First-principles data

r²SCAN predicts that CdGa2ZrO6 (C2/c) has a density of 5.74 g/cm³ and a cohesive energy per atom of 5.33 eV atom⁻¹.
r²SCAN gives orthorhombic Be5Mn2Nb4Si (Amm2) a density of 6.05 g/cm³, an energy above the convex hull of competing phases of 91 meV atom⁻¹, a cohesive energy per atom of 4.93 eV atom⁻¹ and a density of states at the Fermi level of 0.58 per eV per atom.
r²SCAN predicts that orthorhombic MnScSi (Pnma) has a density of 4.28 g/cm³, a cohesive energy per atom of 4.65 eV atom⁻¹ and a density of states at the Fermi level of 0.611 per eV per atom. As measured, MnScSi (Fe2P type, P-62m) has a density of 4.44 g/cm³ (X-ray density, X-ray diffraction).
r²SCAN gives monoclinic MoPt2O7 (P21/c) a density of 8.99 g/cm³, an energy above the convex hull of competing phases of 88 meV atom⁻¹ and a cohesive energy per atom of 4.78 eV atom⁻¹.
r²SCAN gives monoclinic RuPdYO5 (P21/c) a density of 6.55 g/cm³, an energy above the convex hull of competing phases of 74 meV atom⁻¹ and a cohesive energy per atom of 5.40 eV atom⁻¹.
r2SCAN+rVV10 predicts that Mo5NiP2 (Fmmm) has a density of 9.13 g/cm³, an energy above the convex hull of competing phases of 139 meV atom⁻¹, a cohesive energy per atom of 5.52 eV atom⁻¹ and a density of states at the Fermi level of 0.60 per eV per atom.
r2SCAN+rVV10 gives hexagonal Mn2Y2Te5 (P63/mmc) a density of 5.23 g/cm³, an energy above the convex hull of competing phases of 53 meV atom⁻¹ and a cohesive energy per atom of 4.26 eV atom⁻¹.
r²SCAN gives MgMo2O7 (P21/c) a density of 3.44 g/cm³, an energy above the convex hull of competing phases of 6 meV atom⁻¹ and a cohesive energy per atom of 5.60 eV atom⁻¹.
r²SCAN gives hexagonal GaAgS2 (P63/mmc) a density of 5.61 g/cm³, an energy above the convex hull of competing phases of 195 meV atom⁻¹ and a cohesive energy per atom of 3.34 eV atom⁻¹. Measurements on GaAgS2 (I-42d) find a density of 4.58 g/cm³.
r2SCAN+rVV10 predicts that cubic TlRbGe2Te3 (P213) has a density of 5.71 g/cm³, an energy above the convex hull of competing phases of 88 meV atom⁻¹ and a cohesive energy per atom of 3.02 eV atom⁻¹.
PBEsol predicts that tetragonal CoLuC (P42/mmc) has a density of 9.93 g/cm³, an energy above the convex hull of competing phases of 0 meV atom⁻¹ and a density of states at the Fermi level of 0.59 per eV per atom.
r²SCAN predicts that rhombohedral AlPtO2 (R-3m) has a density of 10.17 g/cm³, an energy above the convex hull of competing phases of -9 meV atom⁻¹, a cohesive energy per atom of 5.94 eV atom⁻¹ and a density of states at the Fermi level of 0.12 per eV per atom.
r2SCAN+rVV10 gives cubic RhAs4 (Ia-3d) a density of 6.55 g/cm³, an energy above the convex hull of competing phases of 329 meV atom⁻¹, a cohesive energy per atom of 3.68 eV atom⁻¹ and a density of states at the Fermi level of 0.32 per eV per atom.
r²SCAN predicts that tetragonal NiCrV2 (P42/mmc) has a density of 7.13 g/cm³, an energy above the convex hull of competing phases of 47 meV atom⁻¹, a cohesive energy per atom of 4.46 eV atom⁻¹ and a density of states at the Fermi level of 0.86 per eV per atom.
r2SCAN+U predicts that triclinic AuCo3O6 (P-1) has a density of 7.34 g/cm³ and an energy above the convex hull of competing phases of 164 meV atom⁻¹.
r²SCAN predicts that triclinic MnY4N5 (P-1) has a density of 5.78 g/cm³, an energy above the convex hull of competing phases of 47 meV atom⁻¹ and a cohesive energy per atom of 6.00 eV atom⁻¹.
r2SCAN+rVV10 gives trigonal Ga2Te (P-3m1) a density of 6.26 g/cm³, an energy above the convex hull of competing phases of 175 meV atom⁻¹, a cohesive energy per atom of 2.96 eV atom⁻¹ and a density of states at the Fermi level of 0.28 per eV per atom.
r²SCAN predicts that 6H-SiC (P63mc) has a density of 3.22 g/cm³, an energy above the convex hull of competing phases of -300 meV atom⁻¹ and a cohesive energy per atom of 6.44 eV atom⁻¹. Experimentally, SiC (P63mc) has a density of 3.217 g/cm³ (6H, X-ray) and a cohesive energy of 6.34 eV per atom (6H).
r2SCAN+rVV10 gives orthorhombic HBO2 (Iba2) a density of 2.69 g/cm³ and a cohesive energy per atom of 5.59 eV atom⁻¹. In the lab, HBO2 (cubic, P-43n) shows a density of 2.487 g/cm³ (single crystal).
r²SCAN gives tetragonal Cu4BaK2F16 (P422) a density of 3.52 g/cm³, an energy above the convex hull of competing phases of 67 meV atom⁻¹ and a cohesive energy per atom of 3.68 eV atom⁻¹.
r2SCAN+rVV10 gives orthorhombic Co3NiS4 (Pmn21) a density of 4.37 g/cm³, a cohesive energy per atom of 4.46 eV atom⁻¹ and a density of states at the Fermi level of 0.044 per eV per atom.
r²SCAN predicts that tetragonal Pd3Si (P42/n) has a density of 10.06 g/cm³, an energy above the convex hull of competing phases of 39 meV atom⁻¹, a cohesive energy per atom of 4.81 eV atom⁻¹ and a density of states at the Fermi level of 0.32 per eV per atom. Measurements on Pd3Si (cementite (D011), Pnma) find a density of 10.12 g/cm³ (calculated from X-ray cell).
r2SCAN+U predicts that rhombohedral VAl3O6 (R3) has a density of 4.23 g/cm³ and an energy above the convex hull of competing phases of 31 meV atom⁻¹.
r2SCAN+rVV10 predicts that monoclinic Pd3CoMoP5 (P21) has a density of 7.01 g/cm³, an energy above the convex hull of competing phases of 88 meV atom⁻¹, a cohesive energy per atom of 4.68 eV atom⁻¹ and a density of states at the Fermi level of 0.29 per eV per atom.
r2SCAN+rVV10 gives monoclinic Hf2PtS5 (C2/m) a density of 6.84 g/cm³, an energy above the convex hull of competing phases of 106 meV atom⁻¹ and a cohesive energy per atom of 5.74 eV atom⁻¹.
r2SCAN+rVV10 gives Mn3Se2S (Cmcm) a density of 5.29 g/cm³, an energy above the convex hull of competing phases of 7 meV atom⁻¹ and a cohesive energy per atom of 4.13 eV atom⁻¹.
r²SCAN gives tetragonal CoGdGe (P4/nmm) a density of 8.48 g/cm³, an energy above the convex hull of competing phases of 17 meV atom⁻¹, a cohesive energy per atom of 4.81 eV atom⁻¹ and a density of states at the Fermi level of 0.52 per eV per atom.
r²SCAN predicts that tetragonal TcN (P4/mbm) has a density of 8.53 g/cm³, a cohesive energy per atom of 5.63 eV atom⁻¹ and a density of states at the Fermi level of 0.551 per eV per atom.
r2SCAN+rVV10 predicts that WAsO4 (Pmc21) has a density of 5.88 g/cm³, an energy above the convex hull of competing phases of 85 meV atom⁻¹ and a cohesive energy per atom of 5.64 eV atom⁻¹.
r²SCAN gives tetragonal AlScCa3Sb4 (P-4m2) a density of 3.57 g/cm³, an energy above the convex hull of competing phases of 314 meV atom⁻¹, a cohesive energy per atom of 3.40 eV atom⁻¹ and a density of states at the Fermi level of 0.49 per eV per atom.
r2SCAN+rVV10 gives rhombohedral Cu2Sb (R3m) (non-spin-polarized) a density of 7.82 g/cm³, a cohesive energy per atom of 3.64 eV atom⁻¹ and a density of states at the Fermi level of 0.281 per eV per atom. When Cu2Sb (cuprostibite, P4/nmm) is measured, the density is 8.42 g/cm³ (calculated from cell, natural mineral, X-ray).
r²SCAN predicts that tetragonal RuFe4Ti5 (P4/m) has a density of 7.17 g/cm³, an energy above the convex hull of competing phases of 11 meV atom⁻¹, a cohesive energy per atom of 5.18 eV atom⁻¹ and a density of states at the Fermi level of 0.21 per eV per atom.